compound, space group, theory, modulus of rigidity (G) [GPa], Young's modulus E [GPa]
rhombohedral Hg1 Mg1 S1 Se1, R3m, r2SCAN, 16, 44